Computed values

Formula; Symmetry; Case; Theory; Remark; Smallest-magnitude principal value of the ¹⁷O hyperfine tensor [MHz]; ¹⁷O principal hyperfine coupling constant (middle by magnitude) [MHz]; Oxygen-17 hyperfine interaction tensor eigenvalue farthest from zero [MHz]; A_iso^core(¹⁷O) [MHz]
monoclinic HfO₂; P2₁/c; substitutional silicon impurity at the hafnium site adjacent to a substitutional tin impurity at the hafnium site (SiHf–SnHf), charge -1, spin 1/2, about C1 symmetry, nucleus: O with 3 Hf at 2.16 to 2.21 Å, 1 Sn at 2.28 Å and 1 O at 2.48 Å, 2.28 Å from the atom with the most spin; HSE; this charge is never the stable one; -103; -104; -156; 13.0
corundum (Al₂O₃); -; substitutional iridium impurity at the aluminum site (IrAl), charge -3, spin 1/2, about C1 symmetry, nucleus: O with 4 Al at 1.84 to 2.02 Å, 2.76 Å from the atom with the most spin; HSE; this charge is never the stable one; -68.0; -68.1; -96.0; 6.41